Dy2HfRu3 (space group P4/mmm) / DFT (PBEsol) (remark: 4f moments left out) / net magnetic moment: 0.00 μB per atom
orthorhombic barium silver fluoride (Ba2AgF8) (space group Immm) / DFT (r2SCAN) / net magnetic moment: 0.00 μB per atom
O3-NaCoO2 (space group R-3m) / r²SCAN+rVV10 / net magnetic moment: 0.00 μB per atom
cubic CoSbTe (space group P2_13) / DFT (r2SCAN) / net magnetic moment: 0.00 μB per atom
Cs2GeSbOS3I (space group P21) / r²SCAN+rVV10 / net magnetic moment: 0.00 μB per atom
monoclinic magnesium indium tin phosphide (MgIn3SnP5) (space group Cm) / r²SCAN+rVV10 / net magnetic moment: 0.00 μB per atom
rhombohedral MgNi9Ge2AsO16 (space group R-3m) / r²SCAN+U (remark: the magnetic order is undecided) / net magnetic moment: 0.20 μB per atom
rhombohedral sodium palladium aluminum arsenide (NaPdAl4As2) (space group R-3m) / DFT (r2SCAN) / net magnetic moment: 0.00 μB per atom